DFT results

rhombohedral ordered In0.4Al0.6P0.8As0.2 in R3m by hybrid DFT (HSE06) -> calculated VBM–CBM gap 1.33 eV